DFT results

InGaZnO4 (amorphous, low density, 5.24 g/cm³), In atom (bonded to 5 O at 2.05 to 2.20 Å), no defects, quench #4
functional: r2SCAN with semicore states
remark: such values missed their lab check, which had only other elements; a learned potential made the glass
quadrupole coupling constant C_Q of ¹¹⁵In: -166 MHz